crystal; system; functional; remark; ΔE_seg for the lowest-energy segregation site, bulk MoSi2 substitutional reference (negative = attractive) [eV]
Mo-site S at the commensurate tetragonal MoSi2(110)/TiN(111) heterointerface, Ti-terminated on the TiN side; 1 solute per 0.71 nm², 4:9 surface unit cell match, twist angle 0.1°, TiN strain 0.9% and 0.6%; PBEsol; "not checked against measurements; an idealized interface, with no sites tried inside the TiN"; -3.22